- MgS (R3m), electrons: r2SCAN + SOC peak thermoelectric power factor per relaxation time at 300 K 5.6 ×10¹⁰ W/(m K² s), peak thermoelectric power factor per relaxation time at 600 K 16 ×10¹⁰ W/(m K² s), peak thermoelectric power factor per relaxation time at 900 K 31 ×10¹⁰ W/(m K² s)
- CuCoZrS4 (Imma), electrons: HSE06 + SOC peak thermoelectric power factor per relaxation time at 300 K 12 ×10¹⁰ W/(m K² s), peak thermoelectric power factor per relaxation time at 600 K 37 ×10¹⁰ W/(m K² s), peak thermoelectric power factor per relaxation time at 900 K 57 ×10¹⁰ W/(m K² s)